F6GeKLi (P312) / r2SCAN, static, by perturbation theory / maximum static SHG coefficient for parallel polarizations: 0.11 pm/V / static powder d_eff: 0.0774 pm/V
AgCl6Rb2Tb (Fm-3m) / the static χ⁽²⁾, static, by perturbation theory / maximum static SHG coefficient for parallel polarizations: 0.00 pm/V / static powder d_eff: 0.00 pm/V
Na6ScTa3Si6O24 (P1) / r2SCAN, static, by perturbation theory / maximum static SHG coefficient for parallel polarizations: 0.61 pm/V / static powder d_eff: 0.315 pm/V
Cu2S2SiTe2Zn (C2) / r2SCAN, static, by perturbation theory / maximum static SHG coefficient for parallel polarizations: 62.83 pm/V / static powder d_eff: 36.62 pm/V
LaBiO2I2 (P4mm) / r2SCAN, static, by perturbation theory / maximum static SHG coefficient for parallel polarizations: 17.95 pm/V / static powder d_eff: 15.90 pm/V
O4S3Y4 (Amm2) / r2SCAN, static, by perturbation theory / maximum static SHG coefficient for parallel polarizations: 8.59 pm/V / static powder d_eff: 4.907 pm/V
C4N6 (Cmce) / the static χ⁽²⁾, static, by perturbation theory / maximum static SHG coefficient for parallel polarizations: 0.00 pm/V / static powder d_eff: 0.00 pm/V
H3NaO3Zn (P4_2bc) / r2SCAN, static, by perturbation theory / maximum static SHG coefficient for parallel polarizations: 2.54 pm/V / static powder d_eff: 1.04 pm/V
Cu2S3Si (Cmc2_1) / r2SCAN, static, by perturbation theory / maximum static SHG coefficient for parallel polarizations: 9.26 pm/V / static powder d_eff: 5.21 pm/V
struvite-type TlMgAsO4·6H2O / r2SCAN, static, by perturbation theory / maximum static SHG coefficient for parallel polarizations: 2.04 pm/V / static powder d_eff: 1.10 pm/V
In4P4SZn (R3m) / r2SCAN, static, by perturbation theory / maximum static SHG coefficient for parallel polarizations: 76.32 pm/V / static powder d_eff: 48.82 pm/V
BiCaLaO6Sr (Pc) / r2SCAN, static, by perturbation theory / maximum static SHG coefficient for parallel polarizations: 2.57 pm/V / static powder d_eff: 1.73 pm/V
CN2Zn (I-42d) / r2SCAN, static, by perturbation theory / maximum static SHG coefficient for parallel polarizations: 0.08 pm/V / static powder d_eff: 0.06 pm/V
Sm(CO3)(OH) (P2_12_12_1) / r2SCAN, static, by perturbation theory / maximum static SHG coefficient for parallel polarizations: 0.21 pm/V / static powder d_eff: 0.15 pm/V
I-Cu2S4W (I-42m) / r2SCAN, static, by perturbation theory / maximum static SHG coefficient for parallel polarizations: 30.34 pm/V / static powder d_eff: 22.21 pm/V
GeMgN2 (I-42d) / r2SCAN, static, by perturbation theory / maximum static SHG coefficient for parallel polarizations: 4.37 pm/V / static powder d_eff: 3.198 pm/V
Al3As2CuTe2 (P-4m2) / r2SCAN, static, by perturbation theory / maximum static SHG coefficient for parallel polarizations: 25.81 pm/V / static powder d_eff: 18.89 pm/V
O26Si4Sr3Ta6 (P-62m) / r2SCAN, static, by perturbation theory / maximum static SHG coefficient for parallel polarizations: 0.59 pm/V / static powder d_eff: 0.406 pm/V